[r2SCAN+U] Ni1 O8 Ru2 Sr1 [C2/m]: Bader partial charge averaged over Sr sites = 1.71 e, Bader partial charge averaged over Ni sites = 1.42 e, Bader partial charge averaged over Ru sites = 2.12 e, Bader partial charge averaged over O sites = -0.92 e
[r²SCAN] Ti4RhC2S [P-6m2]: Bader partial charge averaged over Ti sites = 1.62 e, Bader partial charge averaged over Rh sites = -1.17 e, Bader partial charge averaged over C sites = -2.01 e, Bader partial charge averaged over S sites = -1.29 e
[r2SCAN+rVV10] K2HgBrCl3 [R-3m]: Bader partial charge averaged over K sites = 0.85 e, Bader partial charge averaged over Hg sites = 0.89 e, Bader partial charge averaged over Br sites = -0.60 e, Bader partial charge averaged over Cl sites = -0.66 e
[r²SCAN] Hf3 Pd4 Sb4 [Pm]: Bader partial charge averaged over Hf sites = 1.61 e, Bader partial charge averaged over Pd sites = -0.68 e, Bader partial charge averaged over Sb sites = -0.53 e
[r2SCAN+rVV10] Cs3Re3S4I4 [Fm-3m]: Bader partial charge averaged over Cs sites = 0.84 e, Bader partial charge averaged over Re sites = 0.93 e, Bader partial charge averaged over S sites = -0.75 e, Bader partial charge averaged over I sites = -0.58 e
[r²SCAN] Ru1 Ti1 Zr1 [P4/nmm]: Bader partial charge averaged over Zr sites = 0.86 e, Bader partial charge averaged over Ti sites = 0.96 e, Bader partial charge averaged over Ru sites = -1.74 e
[r²SCAN] LaIr2P [P6222]: Bader partial charge averaged over La sites = 1.61 e, Bader partial charge averaged over Ir sites = -0.69 e, Bader partial charge averaged over P sites = -0.24 e
[r²SCAN] Pd5Cu2Au4 [C2/m]: Bader partial charge averaged over Pd sites = -0.02 e, Bader partial charge averaged over Cu sites = 0.36 e, Bader partial charge averaged over Au sites = -0.15 e
[r²SCAN] Sm2MnGa6 [Fm-3m]: Bader partial charge averaged over Sm sites = 1.44 e, Bader partial charge averaged over Mn sites = 0.30 e, Bader partial charge averaged over Ga sites = -0.53 e
[r²SCAN] O1 Ti2 Zr1 [Cmmm]: Bader partial charge averaged over Zr sites = 0.85 e, Bader partial charge averaged over Ti sites = 0.33 e, Bader partial charge averaged over O sites = -1.50 e
[r2SCAN+rVV10] Li1 O2 Pb1 Rb1 [C2/m]: Bader partial charge averaged over Rb sites = 0.81 e, Bader partial charge averaged over Li sites = 0.87 e, Bader partial charge averaged over Pb sites = 1.06 e, Bader partial charge averaged over O sites = -1.38 e
[r2SCAN+rVV10] Rb3Sr2NpSe6 [C2/m]: Bader partial charge averaged over Rb sites = 0.79 e, Bader partial charge averaged over Sr sites = 1.50 e, Bader partial charge averaged over Np sites = 1.93 e, Bader partial charge averaged over Se sites = -1.22 e